Crystal, Symmetry, Method, Result
PtMgLa2O6, "R-3, No. 148", DFT-r2SCAN, "rms displacement at 298 K (O, c) 0.112 Å; rms displacement at 298 K (O, perpendicular to c) 0.089 Å"
6H-perovskite Ru2MgBa3O9, -, DFT-r2SCAN, "rms displacement at 298 K (Ba, c) 0.087 Å; rms displacement at 298 K (Ba, perpendicular to c) 0.079 Å; rms displacement at 298 K (Mg, c) 0.071 Å; rms displacement at 298 K (Mg, perpendicular to c) 0.072 Å; rms displacement at 298 K (Ru, c) 0.058 Å; rms displacement at 298 K (Ru, perpendicular to c) 0.058 Å"
Ag2NiPdO4, P2/m, r2SCAN+U, "rms displacement at 298 K (Ag, a) 0.107 Å; rms displacement at 298 K (Ag, b) 0.104 Å; rms displacement at 298 K (Ag, c) 0.092 Å; rms displacement at 298 K (Ni, a) 0.067 Å; rms displacement at 298 K (Ni, b) 0.069 Å; rms displacement at 298 K (Ni, c) 0.094 Å"
Ge2ON2, "Imm2, No. 44", DFT-r2SCAN, "rms displacement at 298 K (Ge, a) 0.056 Å; rms displacement at 298 K (Ge, b) 0.072 Å; rms displacement at 298 K (Ge, c) 0.064 Å; rms displacement at 298 K (O, a) 0.105 Å; rms displacement at 298 K (O, b) 0.072 Å; rms displacement at 298 K (O, c) 0.090 Å"
AlMnSi, "Pnma, No. 62", DFT-r2SCAN, "rms displacement at 298 K (Mn, a) 0.048 Å; rms displacement at 298 K (Mn, b) 0.048 Å; rms displacement at 298 K (Mn, c) 0.055 Å; rms displacement at 298 K (Al, a) 0.065 Å; rms displacement at 298 K (Al, b) 0.064 Å; rms displacement at 298 K (Al, c) 0.058 Å"
Fe2Ba2LiN3, "C2/c, No. 15", DFT-r2SCAN, "rms displacement at 298 K (Fe, a) 0.086 Å; rms displacement at 298 K (Fe, b) 0.081 Å; rms displacement at 298 K (Fe, c) 0.091 Å; rms displacement at 298 K (N, a) 0.105 Å; rms displacement at 298 K (N, b) 0.090 Å; rms displacement at 298 K (N, c) 0.109 Å"
Ba3AlP3, Cmce, r2SCAN+rVV10, "rms displacement at 298 K (Ba, a) 0.115 Å; rms displacement at 298 K (Ba, b) 0.116 Å; rms displacement at 298 K (Ba, c) 0.109 Å; rms displacement at 298 K (Al, a) 0.099 Å; rms displacement at 298 K (Al, b) 0.098 Å; rms displacement at 298 K (Al, c) 0.101 Å"
Ba6TeS4, "Cmcm, No. 63", r2SCAN+rVV10, "rms displacement at 298 K (S, a) 0.105 Å; rms displacement at 298 K (S, b) 0.113 Å; rms displacement at 298 K (S, c) 0.115 Å"